Simulation summary

| compound | space group | system | functional | remark | result | measured |
|---|---|---|---|---|---|---|
| potassium pentavanadate (K3V5O14) | P31m | (10-10)-oriented surface | r2SCAN meta-GGA | - | IP 7.11 eV | - |
| Y2Ge2O7 | P43212 | - | HSE06 hybrid DFT | - | calculated direct band gap 5.87 eV; bandgap calculated with spin–orbit coupling (SOC) 5.86 eV; theoretical density 5.02 g cm⁻³; formation energy ΔEcp relative to the most competing phases -42 meV atom⁻¹ | - |
| CaCd2Hg | Cmcm | (001)-oriented surface | r2SCAN meta-GGA | - | work function 3.74 eV | - |
| Ca2Ge3Pd | P6/mmm | - | r2SCAN meta-GGA | - | theoretical density 5.12 g cm⁻³; formation energy ΔEcp relative to the most competing phases -39 meV atom⁻¹; crystal binding energy relative to isolated atoms 4.06 eV/atom; total density of states (TDOS) at EF 0.21 per eV per atom | - |
| γ-brass Fe2Zn11 | - | - | r2SCAN meta-GGA | - | theoretical density 7.80 g cm⁻³; formation energy ΔEcp relative to the most competing phases 13 meV atom⁻¹; crystal binding energy relative to isolated atoms 1.97 eV/atom; total density of states (TDOS) at EF 0.33 per eV per atom | - |
| Ca4Bi2O | I4/mmm | interstitial Ag | the study of a defect (r²SCAN+rVV10, against HSE06's band edges) | - | defect formation enthalpy at mid-gap EF under the growth conditions most favourable to the defect 0.86 eV; interstitial E_f at EF = Eg/2 (elemental chemical potential) 0.86 eV | - |
| Ba4Mg3Al5 | P63/mmc | - | r²SCAN+rVV10 | with most of the surface rearranged | area fraction of {0001} facets in the Wulff shape 11.7 % | - |
| Fe7O15Ti3 | Cc | - | r²SCAN+U | - | bulk elastic modulus 194 GPa | - |
| BiInO4 | Cmmm | - | HSE06 hybrid DFT | - | HSE06 Fermi surface complexity factor for electrons 1; effective mass m* of electrons along the axis of smallest mass from the HSE06 hybrid functional 0.13 m0; HSE06 electron effective mass along the heaviest direction 0.20 m0; assured HSE06 conduction-band complexity factor 1; assured conduction-band density of states effective mass at the HSE06 level 0.15 m0 | - |
| Mn6ScSn6 | P6/mmm | - | r2SCAN meta-GGA | - | minimum site-exchange energy of two unlike atoms 1.16 eV | - |
| CuPr3Si3 | Imm2 | - | DFT (PBEsol) | - | bulk elastic modulus 81 GPa | - |
| MnZn | Fd-3m | (110)-oriented surface | r2SCAN meta-GGA | on (110), O next to Mn, H to Mn and Zn | E_ads(dissociated H2O, adjacent fragments, r2SCAN) -1.13 eV | - |
| Hf2N4Ta | Fd-3m | - | r2SCAN meta-GGA | - | modulus of rigidity (G) 109 GPa; E 285 GPa | - |
| yttrium(III) telluride (Y2Te3) | Fddd | - | r2SCAN meta-GGA | - | theoretical density 5.26 g cm⁻³; formation energy ΔEcp relative to the most competing phases -97 meV atom⁻¹; crystal binding energy relative to isolated atoms 4.71 eV/atom | - |
| CaCu5-type Cu5La | - | - | r2SCAN meta-GGA | - | bulk elastic modulus 108 GPa | - |
| Al5Cu2Zr | I4/mmm | temperature: 1600 | PET-MAD, by classical dynamics | - | mean linear thermal expansion coefficient from 300 to 1600 K by molecular dynamics with a universal interatomic potential 18.7 ppm/K | - |
| Ba2FNbO9P2 | P21 | - | r2SCAN meta-GGA | - | average volume per atom 15.4 Å³/atom | - |
| Y4In2O | P21/m | - | r2SCAN meta-GGA | - | calculated bandgap 0.00 eV | - |
| C6F2N10O10 | P21/c | (011)-oriented surface | r²SCAN+rVV10 | - | surface energy σ 0.13 J m-2 | - |
| vanadium monoboride (VB) | Fm-3m | - | r2SCAN meta-GGA | - | formation energy -0.49 eV/atom | VB (Cmcm): formation enthalpy = -138.49 kJ/mol (298 K) |
| Ga24Nb7Zr | P4/mmm | - | r2SCAN meta-GGA | - | formation energy -0.37 eV/atom | - |
| Ti2CrB6 | P6/mmm | - | r2SCAN meta-GGA | - | modulus of rigidity (G) 244 GPa; E 552 GPa | - |
| Bi15O21(BO3) | P1 | - | r²SCANh | - | average volume per atom 18.2 Å³/atom | - |
| CCl2Ti2 MXene | - | - | vdW-DF3-opt2 | - | theoretical density 3.89 g cm⁻³; formation energy ΔEcp relative to the most competing phases -109 meV atom⁻¹; total density of states (TDOS) at EF 0.33 per eV per atom | - |
| AgLuS2 | I41/amd | - | HSE06 hybrid DFT | - | calculated direct band gap 3.57 eV | - |
| zinc-blende Sn0.5Ge0.5 | - | - | r²SCAN+rVV10 | - | theoretical density 5.59 g cm⁻³; formation energy ΔEcp relative to the most competing phases 29 meV atom⁻¹; crystal binding energy relative to isolated atoms 3.73 eV/atom; total density of states (TDOS) at EF 0.00 per eV per atom | - |
| N6Ta5 | P63/mcm | dilute-limit Ir incorporation | r2SCAN meta-GGA | - | solution energy of Ir 2.67 eV; iridium solution energy E_sol at saturation 3.11 eV; ΔV_rel(Ir) 0.0 Å^3 | - |
| AgCuHgSe4Si | I-4 | H interstitial (H(i)) | the study of a defect (r²SCAN, against HSE06's band edges) | - | defect formation enthalpy at mid-gap EF under the growth conditions most favourable to the defect 1.23 eV | - |
| MnSb3 | Im-3 | (100) surface | r2SCAN meta-GGA | - | surface energy σ 0.53 J m-2 | - |
| antiperovskite CuNNi3 | - | (111)-oriented surface | r2SCAN meta-GGA | - | work function 5.35 eV | - |
| AgMg2AlTe4 | I-42m | As on Te's site | r²SCAN+rVV10, against HSE06's band edges | - | energy of the defect's acceptor level (E_VBM = 0) 0.89 eV; depth of the defect's deepest level from the nearer band edge 0.89 eV | - |
| Li12Mo5O17 | P-1 | - | r2SCAN meta-GGA | - | modulus of rigidity (G) 74 GPa; E 180 GPa | - |